r2SCAN ΔSCF on r2SCAN+rVV10 geometries predicts that an I atom (bonded to H, and to 2 Mo of the surface) of intact adsorbed HI on bare Mo(110) (coverage 0.89 per nm²) (remark: its lab check passed, but had no case like this; at best metastable, as a reacted form is lower) has an I 3d5/2 binding energy (referenced to the Fermi level, calibrated to one measured line) of 620.99 eV. r2SCAN on HSE06 geometries predicts that Ni at the Zn position in ZnO (zinc oxide) (charge 0, spin 1, about Cs symmetry, nucleus: O with 1 Ni at 1.97 Å and 3 Zn at 1.97 to 1.98 Å, 1.97 Å from the atom with the most spin) has a nuclear quadrupole coupling constant of ¹⁷O of -0.50 MHz and a site spin magnetisation (Voronoi-cell integration) of 0.069 electrons. transition-state theory with Eckart tunneling on PBE0-D3(BJ)//ωB97X-D3(BJ) predicts that the homogeneous gas reaction SiCl4 + GeH3 → SiCl3 + GeH3Cl (abstraction route) has a base-10 logarithm of the limiting high-pressure rate constant k∞ in cm³ molecule⁻¹ s⁻¹ at 100 °C of -21.4, a base-10 logarithm of the limiting high-pressure rate constant k∞ in cm³ molecule⁻¹ s⁻¹ at 200 °C of -19.4, a base-10 logarithm of the limiting high-pressure rate constant k∞ in cm³ molecule⁻¹ s⁻¹ at 300 °C of -18.2 and a base-10 logarithm of the limiting high-pressure rate constant k∞ in cm³ molecule⁻¹ s⁻¹ at 400 °C of -17.3. LAK + Landauer transport gives the (1 1 12)[1-10] symmetric tilt grain boundary in C11b WSi2 (remark: the same calculation in r2SCAN missed its lab check on pure metals' clean boundaries; sensitive to the cell, as the crystal has few channels) a Sharvin-corrected specific resistance of 13.6 fΩ m², a mean electron reflectance of 65.2 % and a ballistic Landauer conductance per unit area of 0.04795 ×10¹⁵ S/m².